compound; case; functional; remark; result
M-phase (P21/c) ZrO2 (010) film with 6 layers of metal ions and vacuum on both sides; uncapped, biaxial strain: -1.5%; HSE06 on r2SCAN+rVV10 geometries; "not checked against measurements; the k-mesh can miss a band edge"; "mean ionization potential (IP) of the top and bottom surfaces 9.04 eV; E_vac − E_CBM averaged over both faces 3.89 eV; computed VBM–CBM gap (counting any surface states) 5.14 eV"
M-phase (P21/c) HfO2 (111) film with 5 layers of metal ions and vacuum on both sides; NH-for-O exchange at a coverage of 2 per 49 Å² on each surface; one-shot HSE06 on r2SCAN+rVV10 orbitals and geometries; "this method missed its lab check; sensitive to the arrangement of H; the k-mesh can miss a band edge"; bulk-referenced ionization potential (average of the two surfaces) 7.07 eV
free-standing (001) slab of nonpolar orthorhombic (Pbcn) Hf0.5Zr0.5O2 with 6 cation layers; cations ordered in alternating Hf and Zr planes, 2 H2O added to each face of the 28 Å² surface cell, Miller indices for a 5.0 × 5.7 × 5.2 Å cell; one-shot HSE06 on r2SCAN+rVV10 orbitals and geometries; "not checked against measurements; sensitive to the arrangement of H; the k-mesh can miss a band edge"; "mean ionization potential (IP) of the top and bottom surfaces 7.75 eV; E_vac − E_CBM averaged over both faces 1.54 eV; computed VBM–CBM gap (counting any surface states) 6.21 eV"